DFT results

crystal & space group & system & method & remark & resistivity of a 5 nm wide square wire at 295 K [μΩ·cm] & resistivity of a 10 nm wide square wire at 295 K [μΩ·cm] & resistivity of a 20 nm wide square wire at 295 K [μΩ·cm] \\
\hline
Ru$_{2}$Si & Pnma, no. 62 & J ⟂ [100] within the (010) surface plane, single crystal, Fuchs-Sondheimer-type diffuse surfaces with p = 0 & r2SCAN + a Boltzmann size-effect model & not checked against measurements; its bulk resistivity comes from a calculation that missed its lab check & 76.1 & 60.7 & 53.2 \\
Nb$_{2}$B$_{3}$ & Cmcm, no. 63 & (110)-oriented single crystal, current direction [001], completely diffuse boundary scattering at the surfaces & r2SCAN + a Boltzmann size-effect model & not checked against measurements; its bulk resistivity comes from a calculation that missed its lab check & 23.7 & 16.2 & 12.3 \\
Ni$_{5}$Al$_{3}$ & Cmmm, no. 65 & (001)-oriented top face, current direction [110], single-crystalline, specularity p = 0, a axis shorter than b & r2SCAN + a Boltzmann size-effect model & not checked against measurements; its bulk resistivity comes from a calculation that missed its lab check & 44.3 & 29.6 & 22.2 \\
Li$_{2}$PtGa & F-43m, no. 216 & (110)-oriented single crystal, current direction [1-10], completely diffuse boundary scattering at the surfaces & r2SCAN + a Boltzmann size-effect model & not checked against measurements; its bulk resistivity comes from a calculation that missed its lab check & 24.6 & 16.5 & 12.4 \\
V$_{2}$GaC & P6$_{3}$/mmc, no. 194 & (11-20)-oriented single crystal, current direction [1-100], completely diffuse boundary scattering at the surfaces & r2SCAN + a Boltzmann size-effect model & not checked against measurements; its bulk resistivity comes from a calculation that missed its lab check & 32.3 & 24.8 & 21.0 \\